DFT results

Q: What does LDA give for trigonal ordered GaAs0.875P0.125 (P3m1, #156) (-0.8% biaxial strain in the (0001) plane)?
A: The volume is 21.5 Å³ per atom.

Task: estimate the MACE-MPA-0 (machine-learned potential) result for triclinic In2Al2As2SbP (P1, #1).
Answer: volume 26.9 Å³ per atom